First-principles data

Q: What does HSE06 give for Cs2Na2CeS4 (C2/m)?
A: The calculated band gap is 2.07 eV.